Formula & Symmetry & System & Theory & Remark & Result \\
\hline
Ge$_{3}$Sn & R3m & +1% (0001) biaxial strain & DFT-r2SCAN & - & cell parameter a 4.222 Å; lattice parameter c 20.42 Å; theoretical density 5.317 g cm⁻³; average nearest-neighbor distance ⟨d$_{NN}$⟩ 2.520 Å; shortest center-to-vertex distance in the Ge coordination polyhedron 2.459 Å; maximum first-shell bond length around germanium 2.657 Å \\
barium germanate & R$\bar{3}$ & +0.5% (11$\bar{2}$0) biaxial strain & DFT-r2SCAN & - & static k value 14.7 \\
Sr2Co2GaGe & P4mm & - & r²SCAN-L & doubtful: it relaxed to a cell whose proportions differ from the given one's by over 8% & DOS near E$_{F}$ (about ±0.2 eV) 0.757 states/eV per atom \\
CdHfN$_{2}$ & R$\bar{3}$m & (0001) biaxial strain, ε$_{∥}$ = +1.6%, ε$_{⊥}$ = 0 & SCAN+rVV10 & - & strain energy per atom 9.511 meV per atom; average in-plane normal stress (+ tensile, − compressive) 8.178 GPa \\
BCaN$_{2}$Na & I$\bar{4}$m2 & - & DFT (LDA) & doubtful & harmonic mean of the directional hole effective masses 3.608 mₑ \\
GaAl2BN4 & Pm & - & RPA@r²SCAN & - & formation energy per atom -1.07 eV/atom \\
CuGaMgPt & F$\bar{4}$3m & - & DFT-PBEsol & - & frequency of the lowest Γ-point optical mode (negative values denote imaginary frequencies) 94.07 1/cm \\
Al$_{2}$NiPtTi$_{2}$ & P$\bar{6}$m2 & - & PET-OMat-S (machine-learned potential) & - & formation energy per atom -0.71 eV/atom \\